First-principles data

Within HSE06 on r²SCAN geometries, an O atom (bonded to 1 Ga and 3 Zn; 3.35 Å from the defect) at interstitial H (charge -1; as a hydroxyl; nearest metals Ga at 2.4 Å, Ga at 2.5 Å, Ga at 2.7 Å, In at 2.8 Å and Ga at 2.9 Å) in non-crystalline InGaZnO₄ (remark: such values missed their lab check; a learned potential made the glass; it may ionize in a larger cell; metals trap two of the electrons, and in HSE06 such forms are almost never as stable as charge +1) is found to have a ¹⁷O C_Q of -3.36 MHz.